First-principles data

pristine rhodium (111) substrate, N atom (in C8H24N4Ta; bonded to 2 C and Ta; N-C 1.44 to 1.46 Å, N-Ta 2.04 Å) of reacted Ta(NMe2)5 (split into C8H24N4Ta (on Rh) and C2H6N (on Rh)), adsorbed at a surface density of 1.01 × 10¹⁴ per cm² by r2SCAN+rVV10 (remark: other products may be lower) => vertical position with respect to the top non-H surface atom prior to adsorption 3.2 angstrom
pristine molybdenum (110) substrate, C atom (bonded to O and 2 C, and to Mo of the surface; C-O 1.46 Å, C-C 1.47 to 1.50 Å, C-surface Mo 2.16 Å) of intact adsorbed hexafluoroacetylacetone (enol), adsorbed at a surface density of 0.89 × 10¹⁴ per cm² by r2SCAN+rVV10 => vertical position with respect to the top non-H surface atom prior to adsorption 2.1 angstrom